First-principles data

Compound & System & Method & Remark & Nuclear quadrupole coupling constant C_Q of ¹⁷O [MHz] & Electric-field-gradient (EFG) asymmetry η \\
\hline
underdense amorphous InGaZnO₄ of density 5.53 g/cm³ & O atom (bonded to 3 In; 1.79 Å from the defect) at interstitial H (charge +1; as a hydroxyl; nearest metals Ga at 2.3 Å, In at 2.8 Å, In at 2.9 Å, In at 3.2 Å and In at 3.3 Å) & r²SCAN & such values missed their lab check; a learned potential made the glass & -3.55 & 0.89 \\